Calculated properties

We ran HSE06+D3(BJ) on a two-dimensional (2D) nanosheet of monoclinic MnCoO4 (C2/m, no. 12) (3 layers) (remark: doubtful: this k-mesh is coarse for a metal) and found that its VBM depth below vacuum is 9.4 eV. When tetragonal MgSc2Al9 (P4/mmm, no. 123) is calculated with r²SCAN+D3(BJ)-ATM, the DOS within ~0.4 eV of EF is 0.346 states/eV per atom. We ran HSE on the (10-10) facet of trigonal Cs2PbCl6 (P-3m1, no. 164) (12.6 Å film) and found that its computed lowest direct bandgap is 2.881 eV. When a neutral H interstitial in CaNi4Al8 (C2/m) (26-atom cell) is calculated with vdW-DF3-opt2, the DOS within ~0.4 eV of EF is 0.317 states/eV per atom. We ran r²SCAN on the (1 0 0) facet of orthorhombic HfNb2TiO8 (Cmm2, no. 35) (10.1 Å film) (remark: doubtful: the cells may differ in a second way, such as a distortion that only some of them made, so their differences needn't come from the stated change) and found that its total magnetic moment per atom is 0.1 μB per atom. We ran GGA-PBEsol on P_Se (site 1 of 2) in monoclinic Ba2SiSSe3 (P21/m, no. 11) (4.17% P) and found that its total magnetic moment per cell is 1 μ_B and its maximum local spin moment is 0.351 μ_B. When the (11-20) facet of trigonal NaLiBe2As2 (P-3m1, no. 164) (9.5 Å film) is calculated with sX-LDA, the computed lowest direct bandgap is 1.596 eV. We ran GGA-PBEsol on monoclinic Sn2Ge8S2Te7Se (Pm, no. 6) (remark: doubtful: the gap is so narrow that the bands may be inverted) and found that its average electron effective mass is 0.13 m_0. When In_Sn in wurtzite-stannite Cu2ZnSnS4 (1 in 4) is calculated with r²SCAN, the lattice parameter a is 7.587 Å, the lattice constant b is 6.623 Å, the cell parameter along the c axis is 6.312 Å, the mean dopant–neighbour distance over the 4 closest atoms is 2.470 Å and the volume change per atom is -0.002 %. We ran GGA-PBEsol on the (1 1 0) facet of cubic TiTaFeCo (F-43m, no. 216) (8.4 Å film) and found that its DOS within ~0.2 eV of EF is 0.822 states/eV per atom, its degree of spin polarisation around EF is 24.95 % and its maximum local spin moment is 0.852 μ_B. We ran r²SCAN on trigonal Cs2TaBr6 (P-3m1, no. 164) and found that its cell volume per atom is 35 A^3/atom. When the (1 1 0) facet of orthorhombic AuCu2Zn (Pmm2, no. 25) (10.8 Å film) is calculated with MACE-MPA-0 (machine-learned potential), the specific surface energy is 0.8 J m⁻².